Computed values

LAK on r2SCAN geometries run on amorphous indium-gallium oxide (1:1 In:Ga), O atom (bonded to 3 In and 1 Ga; 3.37 Å from the defect) at interstitial H (charge +1; as a hydroxyl; nearest metals Ga at 2.4 Å, In at 2.7 Å, Ga at 2.8 Å, In at 2.9 Å and In at 3.1 Å) (remark: such values missed their lab check; a learned potential made the glass; includes a lasting rearrangement of the glass) finished: quadrupole coupling C_Q of ¹⁷O = 1.79 MHz
r2SCAN+rVV10//PBE0-D3(BJ) run on gas-phase reaction Al(N(CH3)2)2F → Al(N(CH3)2)F + N(CH3)2 (remark: not checked against measurements) finished: reaction enthalpy at 298 K = 350.8 kJ/mol